DFT-LDA run on NiPd intermetallic in R-3m, rhombohedral, (11-20) slab, 7.9 Å thick layer finished: surface energy σ = 2.32 J m⁻²
DFT (PBE) run on CuSeS in Pmn21, orthorhombic finished: avg. NN distance (Se) = 2.213 Å
DFT (PBE) run on tin in Cmce, orthorhombic, (001) slab, 6.5 Å thick layer (remark: doubtful) finished: D(E) averaged from about 0.2 eV below to about 0.2 eV above EF = 0.577 states/eV per atom
DFT (PBEsol) run on CoNi intermetallic in Pmmn, orthorhombic, (001) slab, 8.5 Å thick layer finished: D(E) averaged from about 0.2 eV below to about 0.2 eV above EF = 1.301 states/eV per atom, near-EF spin polarization = -78.10 %, maximum spin magnetic moment on a single atom = 1.949 μ_B
DFT (PBE) run on Hf2CO in R-3m, (10-10) surface, 3.8 Å film finished: WF = 3.39 eV
DFT-LDA run on germanium diselenide in Fdd2, orthorhombic, (010) slab, 9.7 Å thick layer finished: surface energy σ = 0.41 J m⁻²
PET-MAD-S 1.6+D3(BJ) (machine-learned potential) run on ZnBi2Se4 (zinc bismuth selenide) in R-3m, rhombohedral finished: average volume per atom = 25.5 Å^3/atom
rev-vdW-DF2 run on WSeTe in P63mc, sheet, 2 layers finished: directionally averaged hole effective mass (harmonic mean) = 0.581 m0
DFT (PBE) run on NaZnH3 in Pm-3m, Cd substituting for Na, 1 in 8 finished: D(E) averaged from about 0.4 eV below to about 0.4 eV above EF = 0.106 states/eV per atom
PBE+D3(BJ) run on hafnium ditelluride in P-3m1, trigonal, neutral Te on the Hf site (Te(Hf)), cell size N_atoms = 27 finished: D(E) averaged from about 0.4 eV below to about 0.4 eV above EF = 0.272 states/eV per atom
r2SCAN meta-GGA run on Sn3Si2CGe4 in Imm2, orthorhombic, (100) slab, 4.0 Å thick layer finished: conduction band minimum below the vacuum level = 4.28 eV
DFT-LDA run on W2Mo2S7Se in Pm, monoclinic, freestanding sheet, 1-layer-thick film (remark: doubtful) finished: conduction band minimum below the vacuum level = 4.15 eV
SevenNet-0 (machine-learned potential) run on NiZnInSb in P3m1 finished: G_Hill = 13.22 GPa, VRH Young's modulus = 37.23 GPa, elastic stiffness coefficient c11 = 88.09 GPa, elastic stiffness coefficient c12 = 59.34 GPa, elastic stiffness coefficient c13 = 50.94 GPa, elastic stiffness coefficient c33 = 112.7 GPa
PET-MAD-S 1.6 (machine-learned potential) run on cubic strontium fluoride, (311) slab, 10.6 Å thick layer finished: surface energy σ = 1.02 J m⁻²; vs expt.: SrF2 (fluorite, Fm-3m): surface energy 0.356 J/m² (controlled cleavage)
PBE+D3(BJ) run on MoVSSe3 in P3m1, neutral Se vacancy (site 3 of 3), 24-atom cell, from the pure elements finished: energy of formation = 2.99 eV
PBE+D3 run on CsSrCl3 in Cmcm, (110) surface, 16.5 Å film finished: conduction band minimum below the vacuum level = 1.42 eV